Calculated properties

MACE-MPA-0+D3(BJ) (machine-learned potential) gives the (001) surface of CdZrF6 in Fm-3m (8.4 Å film) a surface energy per unit area of 0.36 J m-2.